Computed values

Calculations on an N atom (bonded to 2 H and C, and to Al of the surface; donating 2 H bonds to F) of intact adsorbed aniline on AlN(0001) with 0.75 F per top-layer Al atom (surface coverage 1.00 nm⁻²) with r²SCAN ΔSCF on r²SCAN+rVV10 geometries (remark: its lab check passed, but had no case like this; the slab has an unscreened polarization field; a bond of the surface opens) yield a relaxation contribution to the N 1s chemical shift with respect to the substrate peak of 1.09 eV.